First-principles data

crystal  theory  calculated direct gap Eg^dir [eV]
cubic Li3Bi  DFT-HSE06  1.63